r²SCAN+rVV10 predicts that the band of the O-C stretch of CH2 bonded to C and O (mixed with the bend of OH bonded to Si; the higher in wavenumber of 2 such; one mode per cell) at the reacting site after the step O-HfCl3* + glycol → O-HfCl2(OCH2CH2OH)* + HCl (earlier: HfCl4 binds at O-H and loses Cl as HCl) on α-cristobalite SiO2(101) with 4.9 single silanols per nm² (1.6 nm² cell) (remark: not checked against measurements; the product may have lower forms) has an IR intensity per cell with the field normal to the surface of 6.0 km/mol.
PBEsol predicts that the band of the rock of CH3 bonded to C (mixed with the C-C stretch of CH3 bonded to C; 2 modes per cell) at the reacting site after the step N-H* + Ru(EtCp)(dmpd) → N-Ru(EtCp)* + Hdmpd (dmpd = 2,4-dimethylpentadienyl) on β-Si3N4(0001) with 6.0 NH2 and 6.0 NH per nm² (1.5 nm² cell) (remark: not checked against measurements; the product may have lower forms; rough, from few k-points) has an absolute IR intensity A per cell (E ∥ surface, both directions summed) of 1.7 km/mol.
r²SCAN+rVV10 predicts that the band of the Si-H stretch of SiH bonded to three Si (3 modes per cell) at the reacting site after the step BH3(g) → BH2* + H* (at two bonded surface atoms (bare Si and bare Si)) on otherwise H-covered Si(110) (1.3 nm² cell) (remark: not checked against measurements; the product may have lower forms) has an IR intensity per cell with the field normal to the surface of 19 km/mol.